DFT results

FePt9In2 (P4/mmm) | r2SCAN | Fe spin moment magnitude (with SOC) 3.61 μB | total m_s (with SOC) 4.85 μB per formula unit
La3Co2Sn7 (Cmmm) | r2SCAN | Co spin moment magnitude (with SOC) 0.70 μB | total m_s (with SOC) 1.38 μB per formula unit